Crystal & Symmetry & System & Functional & Lattice thermal conductivity along the a axis within a single 100 nm grain [W m⁻¹ K⁻¹] & Phonon thermal conductivity in the b direction inside one 100 nm grain [W m⁻¹ K⁻¹] & Single-grain lattice thermal conductivity κl (c axis, 100 nm grain) [W m⁻¹ K⁻¹] \\
\hline
Cu2ZnGeSe2S2 & Pmn21 & at 300 K & r²SCAN & 2.7 & 2.1 & 2.7 \\
Zr(PO4)F & C2/c & at 600 K & r²SCAN & 2.9 & 0.99 & 2.7 \\